DFT results

[r²SCAN+rVV10] CdFe2O4 in I41/amd, neutral F in an interstitial position, 28-atom simulation cell: total spin magnetic moment of the cell = 1 μB, largest local spin magnetic moment μ_spin = 3.967 μB
[LDA] ZrMo2 Laves phase, neutral Zr-on-Mo antisite, 24-atom simulation cell: spectral reflectance at 589 nm = 66.36 %, refractive index at a wavelength of 589 nm = 3.976, imaginary refractive index (589 nm) = 4.746, refractive index at a wavelength of 193 nm = 0.990, imaginary refractive index (193 nm) = 2.806
[PET-OMat-S (machine-learned potential)] TaSe2H in R3m (remark: doubtful: it includes the strain energy of another functional's geometry): E_f = -0.74 eV/atom
[r²SCAN+rVV10] MgSn2O3 in Pmmn, 2D sheet, 2-layer-thick film: E_vac − E_VBM = 4.60 eV
[GGA-PBEsol] CrMn2Ni in Fm-3m, (110) face, thickness t = 4.0 Å (remark: doubtful): mean NN distance = 2.430 Å, slab thickness d between the centres of the outermost atoms = 2.259 Å, minimum atomic pair distance r_min = 2.425 Å
[SevenNet-0 (machine-learned potential)] ordered Ba0.25Ca0.75MgBi2 in I4mm: E_f = -0.56 eV/atom
[HISS] Be3N2, (10-10) film, about 7 Å thick, with Mg for the outermost Be: electron affinity χ = 1.79 eV
[optB88-vdW] PtCu6 in R-3m, (10-11) face, thickness t = 3.5 Å (remark: doubtful): mean density of states in a window of roughly ±0.2 eV centred on E_F = 0.265 states/eV per atom
[GGA-PBEsol] Zr2Sn in I4/mmm, (100) surface, 9.3 Å film: mean density of states in a window of roughly ±0.2 eV centred on E_F = 1.241 states/eV per atom
[HSEsol] Au4ZnGe in Fddd: calculated energy gap = 0.00 eV
[vdW-DF-cx] Sn3Ge4SeTe6 in Cm: calculated energy of the lowest unoccupied state relative to the highest occupied state = 0.141 eV
[MACE-MPA-0 (machine-learned potential)] CeRuAsO in P4/nmm, (100) surface, 8.1 Å film: E_surf = 1.33 J/m^2
[BEEF-vdW] MoFeRh14 in P4/mmm: mean density of states in a window of roughly ±0.4 eV centred on E_F = 1.244 states/eV per atom, degree of spin polarisation around E_F = 2.81 %, largest local spin magnetic moment μ_spin = 3.008 μB
[r²SCAN] SrNbO3 in Pnma, (100) face, thickness t = 11.3 Å: mean density of states in a window of roughly ±0.2 eV centred on E_F = 0.407 states/eV per atom
[SCAN] LiCl in P63/mmc, (11-20) surface, 10.6 Å film: electron affinity χ = 1.46 eV
[GAM] monoclinic InVO4 in C2/m, P replacing O (site 1 of 5), 1 in every 32 substituted (remark: doubtful: it includes the strain energy of another functional's geometry): substitution energy = 5.70 eV
[r²SCAN] ordered In0.75Al0.25As0.5Sb0.5 in P3m1: atomic volume = 30.3 A^3/atom
[optB88-vdW] RbLiCrO4 in P31c, neutral missing Rb atom, 42-site supercell, all Δμ = 0 relative to the elemental phases (remark: doubtful: it includes the strain energy of another functional's geometry): E_f = 5.80 eV
[r²SCAN] Cs2Cd2AsBi in P4mm: mean density of states in a window of roughly ±0.4 eV centred on E_F = 0.097 states/eV per atom
[PET-OMat-S (machine-learned potential)] Ti2CrZn in P4/mmm (remark: without LO-TO splitting): highest phonon wavenumber at q = 0 (without LO–TO splitting) = 279 cm^-1
[r²SCAN] CeNi4B in P6/mmm: lattice constant a = 4.957 Å, length of lattice vector c = 6.964 Å [experimental value: a = 5.005 Å (298 K)]
[HSE06+D3(BJ)] Ti3S5Te in P3m1, neutral missing Ti atom (site 3 of 3), 36-atom simulation cell: mean density of states in a window of roughly ±0.4 eV centred on E_F = 0.169 states/eV per atom
[r²SCAN] Li2AgAsS4 in I-42m: orientationally averaged effective hole mass (harmonic average) = 1.285 m_e
[r²SCAN] InAl2As2Sb in P3m1: lattice constant a = 4.202 Å, length of lattice vector c = 20.93 Å